First-principles data

MnNi5Ga4 (P4/mmm), at 20 GPa; SOGGA; cell volume per atom: 11 Å^3/atom
MnS (P63mc); HSE12s (remark: not the ground state); maximum site-projected spin moment: 4.603 μ_B; vs lab value: ordered moment = 5 μB (wurtzite, for Mn)